formula & system & method & remark & result \\
\hline
Si(111) with a full monolayer of H, one bound to each top Si atom & Br atom (bonded to Si of the surface; one of 2 alike) of reacted Br2 (split into 2 × Br (on Si)), coverage 0.87 per nm² & r²SCAN ΔSCF on r²SCAN+rVV10 geometries & not checked against measurements; other products may be lower & Br 3d5/2 BE shift (reference: Br attached to Br in Br₂ vapor) -3.52 eV; initial-state contribution to the Br 3d5/2 core-level shift relative to Br bonded to Br in gas-phase Br₂ -1.36 eV; final-state contribution ΔE_final to the Br 3d5/2 BE shift from Br bonded to a neighboring Br in gaseous Br₂ -2.16 eV \\
(2×2) phase of fcc-site O on Ir(111) at 1/4 ML coverage & Br atom (in Br3Ti; bonded to Ti) of reacted TiBr4 (split into Br3Ti (on Ir and O) and Br (on Ir)), coverage 0.98 per nm² & PBEsol ΔSCF on r²SCAN+rVV10 geometries & not checked against measurements; other products may be lower & Br 3d5/2 BE shift (after adding the work function of the surface without adsorbates, reference: Br attached to Ti in TiBr₄ vapor) -2.25 eV \\